## Pd-Pt-Ga compound PdPt$_{5}$Ga$_{2}$ (No. 139)
WC results
remark: doubtful: it includes the strain energy of another functional's geometry
E$_{mix}$ (ref. Pt$_{3}$Ga and Pd$_{3}$Ga, both Pm$\bar{3}$m): -3.362 meV per atom

## MgCdTe2 (P3m1), Sb substituting for Te (next to 3 Cd and 1 Mg), 1 in 18
HSEsol results
remark: doubtful
total magnetization of the cell: 1 μB

## wurtzite cadmium telluride (No. 186), (11$\bar{2}$0) surface plane, 4.6 Å thick
PBEsol+D3 results
IP: 5.50 eV
experiment: CdTe (phase not stated): ionisation energy 5.78 eV (p-type, quoted as hole affinity)

## AuYS$_{2}$ (gold yttrium sulfide) (No. 156), (11$\bar{2}$0) surface plane, 11.0 Å thick
r²SCAN results
conduction band minimum below the vacuum level: 3.15 eV

## hcp platinum (No. 194), (10$\bar{1}$0) surface plane, 7.2 Å thick
GGA-PBEsol results
remark: doubtful: it includes the strain energy of another functional's geometry
surface formation energy: 1.64 J/m^2
experiment: Pt (phase not stated): mean surface energy 2.28 J/m² (at melting point)

## W4Mo (R-3m)
GGA-PBEsol results
cell volume per atom: 15.6 Å³ per atom

## MgCd$_{5}$S$_{6}$ (magnesium cadmium sulfide) (No. 157)
PBEsol+D3 results
theoretical band gap: 1.66 eV

## Al$_{4}$Sb$_{3}$As (No. 215), neutral antimony on the aluminum site ($\mathrm{Sb_{Al}}$), pure-element reservoirs, 32-atom supercell
PET-OMat-S+D3(BJ) (machine-learned potential) results
energy of formation: 1.60 eV

## NbCoTe$_{2}$ (niobium cobalt telluride) (No. 14)
GGA-PBE results
theoretical band gap: 0.00 eV

## lanthanum copper oxyselenide (LaCuOSe) (No. 129), (100) surface plane, 6.0 Å thick
GGA-PBEsol results
conduction band minimum below the vacuum level: 2.35 eV

## Li$_{2}$MgSi (lithium magnesium silicide) (No. 215), substitutional platinum on the lithium site ($\mathrm{Pt_{Li}}$) (site 1 of 3), site fraction 1/16
GGA-PBEsol results
substitution energy: -0.90 eV

## HgZnSeTe (P3m1), (11-20) surface, 6.5 Å film
vdW-DF-cx results
remark: doubtful: it includes the strain energy of another functional's geometry
surface formation energy: 0.32 J/m^2

## In$_{2}$PSb (No. 160), (11$\bar{2}$0) surface plane, 8.9 Å thick
GGA-PBEsol results
conduction band minimum below the vacuum level: 3.77 eV

## NiSi2 (Fm-3m), (111) surface, 18.7 Å film
r²SCAN results
surface formation energy: 1.15 J/m^2

## theta-aluminium oxide (No. 12), (001) surface plane, 5.5 Å thick
BLYP results
conduction band minimum below the vacuum level: 3.35 eV
experiment: Al2O3 (phase not stated): electron affinity 1.92 eV

## Ga$_{5}$P$_{2}$As$_{2}$Sb (No. 44), (100) surface plane, 8.0 Å thick
PET-MAD-S 1.6 (machine-learned potential) results
surface formation energy: 0.68 J/m^2

## Au-Cu compound Au$_{2}$Cu (No. 164), (0001) surface plane, 6.6 Å thick
PW91 results
vacuum work function: 4.72 eV

## α′-FeCo, (110) surface plane, 5.9 Å thick
GGA-PBEsol results
average nearest-neighbor distance ⟨d$_{NN}$⟩: 2.386 Å
film thickness measured between the outermost atomic centers: 3.987 Å
shortest interatomic contact: 2.347 Å

## zirconium titanate (ZrTiO$_{4}$) (No. 12), (100) surface plane, 12.1 Å thick
rigid-ion Morse (force field) results
surface formation energy: 1.27 J/m^2

## CuSnO$_{2}$ (copper tin oxide) (No. 99), 2D sheet, 2 ML
rev-vdW-DF2 results
cleavage energy: 0.27 J/m^2

## HfSnSe$_{4}$ (hafnium tin selenide) (No. 10), 2D sheet, 1 ML
rev-vdW-DF2 results
mean density of states in a window of roughly ±0.2 eV centred on E$_{F}$: 0.224 states/eV per atom

## D022-TiGa$_{3}$ (No. 139), (100) surface plane, 7.6 Å thick
r²SCAN results
mean density of states in a window of roughly ±0.2 eV centred on E$_{F}$: 0.668 states/eV per atom

## Ta$_{2}$NbC$_{3}$ (tantalum niobium carbide) (No. 71), (001) surface plane, 14.2 Å thick
GGA-PBE results
remark: doubtful: it includes the strain energy of another functional's geometry
surface formation energy: 3.33 J/m^2

## Nb2Mo3 (C2/m), (100) surface, 6.5 Å film
r²SCAN results
mean density of states in a window of roughly ±0.2 eV centred on E$_{F}$: 1.119 states/eV per atom